Simulation summary

r2SCAN meta-GGA predicts that the (010) facet of lanthanum monogermanide [Pnma] has a work function Φ of 2.83 eV.